With r2SCANh, we obtain for Li2Zn4W4SiO16F6 [C2/m, #12] a calculated lowest direct bandgap of 4.54 eV, a bandgap calculated with spin–orbit coupling (SOC) of 4.42 eV, a volumetric mass density of 6.49 g cm⁻³ and an energy above the convex hull of competing phases of 26 meV per atom.
With HSE, we obtain for BiTa3S6 [P6322, #182] a net spin moment of 0.00 μB per atom.
Calculations on Na2BiTi2NbO3F12 [Cc, #9] with r2SCANh yield a cell volume per atom of 14.5 Å^3/atom.
With Boltzmann equation in r2SCAN, we obtain for Li3Bi3Te2O12 [Ia-3d, #230] (temperature: 300) a mean relative phonon linewidth at 300 K (r2SCAN) of 11.1 %.
Calculations on Al2CN [P-4m2, #115] with G₀W₀@r2SCAN yield an electron IMFP at 5 eV (G0W0) of 5.0 nm, a G0W0 quasiparticle lifetime of holes 2 eV below the Fermi level of 4.1 fs and a hot-hole inelastic mean free path λh at 2 eV from one-shot GW of 1.5 nm.
Calculations on KSr3Ti2Ta2O12 [P-4m2, #115] with r²SCAN yield a net spin moment of 0.00 μB per atom.
With r²SCAN, we obtain for TbInF4 [Pmc21, #26] a cell volume per atom of 16.1 Å^3/atom.
With HSE, we obtain for LiBaF3 [Pm-3m] a net spin moment of 0.00 μB per atom.
Calculations on V2Mo [P-3m1, #164] (spin-orbit: if heavy) with linear response in r2SCAN yield an electron-phonon coupling constant λ of 0.57.
With r2SCAN+U, we obtain for Na2MgMnF6 [R3] a lowest optic-mode frequency ω_opt,min of 126 1/cm.
With r2SCAN+rVV10, we obtain for RaBa3Ce4As8 [R-3m] a calculated E_gap of 0.68 eV.
With r²SCAN, we obtain for CeN [P63mc, #186] (remark: the magnetic order is undecided) a maximum local moment m_max of 0.73 μ_B and a spontaneous magnetization of 0.30 T.